Simulation summary

With r2SCAN, we obtain for Ga3AlSeTe2S3 in Cm a mixing energy relative to Ga3AlSeTe5 and Ga3AlSeS5 in the Cm structure of 47.27 meV atom⁻¹.